{"compound": "ZnO (zinc oxide)", "system": "complex of a nitrogen substitutional on oxygen and a copper substitutional on zinc, charge +2, spin 1, about Cs symmetry, nucleus: Zn with 4 O at 1.92 to 2.11 Å, 2.72 Å from the atom with the most spin, mean of 2 alike", "method": "DFT-HSE06", "remark": "the isotropic part lacks core polarization", "principal ⁶⁷Zn hyperfine value (smallest in size) [MHz]": 1.45, "principal ⁶⁷Zn hyperfine value (middle in size) [MHz]": 2.06, "principal ⁶⁷Zn hyperfine value (largest in size) [MHz]": 3.65}
{"compound": "InGaZnO4", "space_group": "P2/m", "system": "P on O's site, Ga and Zn ordered in rows, charge +2, spin 1/2, on the O site with 2 Ga and 2 Zn at a mean 2.03 Å, about C1 symmetry, nucleus: Zn with 3 O at 1.83 to 1.99 Å and 1 P at 2.30 Å, 2.3 Å from the atom with the most spin", "method": "DFT-HSE06", "remark": "this charge is never the stable one; the isotropic part lacks core polarization", "principal ⁶⁷Zn hyperfine value (smallest in size) [MHz]": 9.69, "principal ⁶⁷Zn hyperfine value (middle in size) [MHz]": 11.4, "principal ⁶⁷Zn hyperfine value (largest in size) [MHz]": 47.2}